First-principles data

Q: What does r²SCAN+D3(BJ) give for OsOBrCl (C2/c)?
A: The average distance from Cl to its 2 nearest neighbors is 2.395 Å and the average distance from Br to its 2 nearest neighbors is 2.534 Å.